Calculated properties

| crystal | space group | theory | remark | highest optical phonon frequency at Γ [cm-1] |
|---|---|---|---|---|
| Ti3W5 | Cmmm | PBEsol | without LO-TO splitting | 288 |